We ran GGA-PBE on the Pr-Mg-Al compound PrMgAl (P-62m) and found that its ρ is 4.11 g/cm³, its energy relative to competing phases is -1 meV atom⁻¹ and its Fermi-level density of states is 0.25 per eV per atom.